Computed values

At the RPBE level, a defect pair of an interstitial nitrogen atom and the vacancy (N_{i}–V_{Cu}) in cubic Cu in Fm-3m (remark: not checked against measurements) shows a ΔE_f relative to the most stable N site of 0.70 eV.